Q: What does HSE06+D3 give for monoclinic SSe₃ [No. 5] (C2 order with 0% unlike pairs)?
A: The total energy with respect to the P1-ordered phase is -10.59 meV/atom.

Task: estimate the r2SCAN result for orthorhombic perovskite BTO.
Answer: conduction-band effective mass 0.83 m_0
Measurements on BaTiO3 (P4mm) find an electron mass of 6.5 m_e.

Task: estimate the PET-OMat-S (machine-learned potential) result for Ti4RuAlC2 [P-6m2].
Answer: Voigt–Reuss–Hill shear modulus 68.33 GPa, isotropic Young's modulus in the Voigt–Reuss–Hill (VRH) scheme 179.6 GPa, elastic stiffness constant C11 286.7 GPa, elastic stiffness constant C12 101.0 GPa, elastic stiffness constant C13 88.12 GPa and elastic stiffness constant C33 320.1 GPa

Task: estimate the HSE06 result for tetragonal Pd₂Si₂TiZr [No. 115].
Answer: V/N 17.5 Å3/atom